Task: estimate the DD-r2SCAN result for the point defect P_Si in Si₂N₂O (space group Cmc2₁, #36) (spin state with total moment 0 μB for defect charge -1 and 1 μB for defect charge -2) (remark: it has rearranged away from the named sites; one charge is never the lowest (negative U); such values missed their lab check).
Answer: Franck–Condon shift d_FC in charge state -1, from the geometry of charge state -2 2.63 eV